DFT results

r²SCAN gives orthorhombic NbCoRuIr in Pmmm a states at Fermi level with spin-orbit coupling of 0.66 per eV per atom and a cohesive energy with spin-orbit coupling of 6.18 eV/atom. r2SCAN+U gives MnSO4 in Cmcm an elastic constant (C11) of 175 GPa, an elastic constant (C12) of 48.6 GPa, an elastic constant (C13) of 61.7 GPa, an elastic constant (C22) of 98.4 GPa, an elastic constant (C23) of 34.4 GPa and an elastic constant (C33) of 90.5 GPa. r²SCAN gives cubic Sc3MgN in Pm-3m a plasma frequency of 1.24 eV, a rms Fermi velocity of 1.13 ×10⁵ m/s and a resistivity times mean free path of 43.6 ×10⁻¹⁶ Ω m². r²SCAN predicts that Er2CoGe2 in C2/m has a states at the Fermi level of 0.50 per eV per atom. r2SCAN shifted to the HSE06 gap predicts that hexagonal Cm(OH)3 in P6_3/m has an onset of direct absorption at 1 per μm of 5.31 eV, a calculated onset above band gap of 0.43 eV, an onset of direct absorption at 10 per μm of 6.29 eV, a direct absorption at 589 nm of 0.00 per μm and an efficiency of an ideal solar cell 0.5 μm thick by direct absorption of 0.0 %. r²SCAN predicts that tetragonal Mg5Pt4In in P4/mmm has an interband ε2 (3 eV) of 9.2 and an interband ε2 (5 eV) of 4.5. HSE gives orthorhombic Ca2InGaS5 in Cmc2_1 a calculated band gap of 2.88 eV. r²SCAN gives rhombohedral BaAu3Si in R3m a colour CIELAB (L*) of 72, a colour CIELAB (a*) of 11, a colour CIELAB (b*) of 9 and a colour CIELAB (C*) of 15. r²SCAN gives antiperovskite Fe3SnC in Pm-3m a largest spin moment within a sphere of 2.20 μB. r2SCAN+rVV10 predicts that orthorhombic CsNbSe3 in Cmc2_1 has an electrons per atom (filled shells, Cs 5p) of 6.0, a band centre from the valence band top (filled shells, Cs 5p) of -8.18 eV, an electrons per atom (filled shells, Nb 4d) of 3.9, an electrons per atom (filled shells, Se 4p) of 4.5 and a band centre from the valence band top (filled shells, Se 4p) of -2.48 eV. r²SCAN predicts that orthorhombic Rh2GeP in Pmc2_1 has a resistivity times mean free path along worst axis of 45.3 ×10⁻¹⁶ Ω m². r²SCAN gives hexagonal Zr6PtGe2 in P-62m a reflectance (450 nm) of 51 %, a reflectance (550 nm) of 55 %, a reflectance (633 nm) of 58 % and a reflectance (650 nm) of 58 %.